Simulation summary

Within r²SCAN, an O atom (bonded to 1 In, 1 Ga and 1 Zn; to 1 In, 1 Ga and 2 Zn without the defect; 2.86 Å from the defect) at interstitial H (charge +1; as a hydroxyl; nearest metals In at 2.6 Å, Ga at 2.7 Å, Zn at 2.7 Å, Zn at 2.8 Å and Ga at 3.0 Å) in amorphous InGaZnO4 (remark: not checked against measurements; a learned potential made the glass; without the cell's charged background, about 0.2 eV higher per unit of positive charge; with the core hole its sign may differ) is found to have an initial-state O 1s core-level shift (CLS) from the mean O binding energy in the defect-free film of 0.35 eV and a defect-induced initial-state shift in the O 1s binding energy of the same atom of -0.55 eV.